DFT results

formula; case; theory; remark; ⁷¹Ga QCC (C_Q) [MHz]
low-density amorphous structure of InGaZnO4 at 5.53 grams per cubic centimetre; "Ga atom (bonded to 4 O; 3.55 Å from the defect) at an O vacancy holding one H (charge -1; as H on metal; the missing O was bonded to 2 In and 1 Ga; nearest metals Ga at 2.0 Å, In at 2.6 Å, In at 2.9 Å, Ga at 2.9 Å and Zn at 3.3 Å)"; LAK on r2SCAN geometries; "such values missed their lab check; a learned potential made the glass; metals trap two of the electrons, and in HSE06 such forms are almost never as stable as charge +1"; 21.8